Computed values

orthorhombic Ga3Y4Ge in Pmm2 / r2SCAN meta-GGA / G-modulus 53 GPa / Young's modulus E 129 GPa
NaBeAs in P63/mmc / phonons at Γ and the response to a field (r2SCAN+rVV10) / static dielectric constant used in AMSET 10.8 / ħω_po 29 meV
monoclinic ZrNa2S3 in C2/m / r2SCAN meta-GGA / V/N 21.0 Å³ per atom
tetragonal ordered AlSb0.5P0.5 in I-42d / Boltzmann equation in r2SCAN+rVV10 / r2SCAN BTE coherent share of κ_lat at room temperature 0.47 % / κph anisotropy ratio (max/min, 300 K, r2SCAN-BTE) 1.08 / lowest directional κL at room temperature (r2SCAN, phonon BTE) 30.18 W m-1 K-1 / mean relative phonon linewidth at room temperature (BTE, r2SCAN) 0.41 % / direction-averaged lattice thermal conductivity κL at room temperature from dispersion-corrected r2SCAN 31.8 W m-1 K-1
orthorhombic GaMnLaO5 in Pbam, temperature: 300, mass of: La, mass: 209.0 / Boltzmann equation in r2SCAN+U, with La's mass set to 209 (remark: without scattering by spins) / r2SCAN+U phonon thermal conductivity in the b direction at room temperature from the Boltzmann transport equation with one element's atomic mass changed 12.37 W m-1 K-1 / κL along c at room temperature (r2SCAN+U BTE, modified mass for one element) 12.23 W m-1 K-1
tetragonal Tl2Mg4Ba in P42/mnm / r2SCAN meta-GGA / ΔHf -0.23 eV/atom
(023) orthorhombic AlZnTa surface in Cmcm / r2SCAN meta-GGA / surface energy γ 2.29 J/m²
NiMnP2O7 in C2 / r2SCAN+U (remark: without scattering by spins) / lattice thermal conductivity along the a axis at room temperature from the Boltzmann transport equation with r2SCAN+U 1.98 W m-1 K-1 / lattice contribution to the thermal conductivity along b at room temperature (Peierls–Boltzmann equation, r2SCAN with a Hubbard U correction) 1.96 W m-1 K-1 / lattice thermal conductivity along the c axis at room temperature (BTE, r2SCAN+U) 2.45 W m-1 K-1 / lattice thermal conductivity along the most conductive direction at room temperature (BTE, r2SCAN+U) 2.52 W m-1 K-1 / average lattice thermal conductivity of the isotopically pure crystal at room temperature (BTE, r2SCAN+U) 2.15 W m-1 K-1
orthorhombic MgRb2Te2 in Ibam / Boltzmann equation in r2SCAN+rVV10 / r2SCAN BTE coherent share of κ_lat at room temperature 11.60 % / κph anisotropy ratio (max/min, 300 K, r2SCAN-BTE) 2.17 / lowest directional κL at room temperature (r2SCAN, phonon BTE) 0.54 W m-1 K-1 / mean relative phonon linewidth at room temperature (BTE, r2SCAN) 3.01 % / directionally averaged lattice thermal conductivity κL at room temperature from the r2SCAN phonon BTE 0.78 W m-1 K-1
orthorhombic In3PTe2Se in Pmn21 / r2SCAN+rVV10 / ΔHf -0.44 eV/atom
monoclinic Y5GeTe5 in C2/m / r2SCAN meta-GGA / polarization contrast in reflectance at 633 nm 5 points / ⟨ε2^inter⟩ (λ = 800–2500 nm) 2.2 / ⟨σ_abs⟩/V over the 700–1350 nm band for a small sphere in H₂O 3.8 μm² per μm³ / ⟨σ_abs⟩/V over the 400–700 nm band for a small sphere in H₂O 9.3 μm² per μm³
rhombohedral Au4PdCa8 in R-3m / r2SCAN meta-GGA / crystal density 4.93 g/cm3 / E_hull (compound itself excluded from the hull) 136 meV per atom / cohesion energy 3.21 eV/atom / density of states at the Fermi level 0.74 per eV per atom
rhombohedral PaGaMn2O6 in R3 / HSE06 hybrid DFT / calculated minimum direct band gap 3.77 eV / calculated Eg (with SOC) 3.64 eV
Cu3PSe3S in Cm, (010) surface / r2SCAN meta-GGA / surface energy γ 0.45 J/m²
(010) orthorhombic Ga3CuP2Se2 surface in Fmm2 / r2SCAN+rVV10 / surface energy γ 1.08 J/m²
Mn2Fe3Ge in P63/mmc / r2SCAN meta-GGA (remark: the magnetic order is undecided) / maximum local moment m_max 3.71 μ_B / magnetic polarization J 2.11 T / Fermi-level spin polarization magnitude 14 % / energy advantage of parallel spin alignment over the best alternative arrangement 3 meV per magnetic atom
tetragonal BeAg2SiS4 in I-4 / r2SCAN meta-GGA / electronic dielectric constant 5.90
PbCu2CdTe3S in Cm / Boltzmann equation in r2SCAN+rVV10 (remark: without scattering by electrons) / κ_lat anisotropy (most conductive over least conductive direction) at room temperature in r2SCAN with a dispersion correction 1.46 / lattice thermal conductivity along the least conductive direction at room temperature (dispersion-corrected r2SCAN) 2.33 W m-1 K-1 / directionally averaged lattice thermal conductivity κL at room temperature from the r2SCAN phonon BTE 3.02 W m-1 K-1
orthorhombic SrSbO2Cl in Cmcm / phonons at Γ and the response to a field (r2SCAN+rVV10) / static dielectric constant used in AMSET 10.8 / ħω_po 42 meV
tetragonal GaNi3Mn in I4/m / r2SCAN meta-GGA / maximum local moment m_max 3.53 μ_B / magnetic polarization J 0.93 T / Fermi-level spin polarization magnitude 17 % / energy advantage of parallel spin alignment over the best alternative arrangement 56.1 meV per magnetic atom
cubic ThBa6O8 in Fm-3m / HSE06 hybrid DFT / ΔHf -2.84 eV/atom
rhombohedral cadmium hafnate (CdHfO3) in R-3, (10-17) slab / r2SCAN meta-GGA / surface energy γ 0.92 J/m²
tetragonal Sn2Co2Th in P4/nmm / r2SCAN, from the optical spectrum / plasma frequency of the conduction electrons 2.04 eV
Zr2ZnN in P63/mmc / G₀W₀@r2SCAN / G0W0 electron lifetime at 2 eV 7.1 fs / single-shot GW inelastic MFP of excited electrons at 2 eV 3.4 nm / single-shot GW inelastic MFP of excited electrons at 5 eV 0.6 nm / quasihole lifetime at 2 eV from one-shot GW 3.2 fs / inelastic scattering length of holes at 2 eV in the G0W0 approximation 0.9 nm